Computed values

FeMgMnV (space group P-43m) / PET-OMat-S (machine-learned potential) / Hill-averaged shear modulus GH: 50.66 GPa / E_VRH: 120.5 GPa / highest Γ-point phonon frequency of the simulation cell: 332.7 cm-1 / ΔE relative to the F-43m configuration: -71.22 meV atom⁻¹ / Hill-averaged Poisson ratio: 0.190 / aggregate compressional wave velocity VP: 4.846 km/s